DFT results

Task: estimate the optB88-vdW//rev-vdW-DF2 result for the reaction CH3CH(CH3)OH* → CH3CH(CH3)O* + H* on Ru(0001) precovered with 1.9 chd per nm² (1.59 nm² cell, chd: 1,3-cyclohexadiene) (remark: the same calculation in rev-vdW-DF2 missed its lab check on clean surfaces' barriers; the clean surface's cell may differ in width).
Answer: ΔE_a,app (covered − clean), with gas-phase reference states -0.12 eV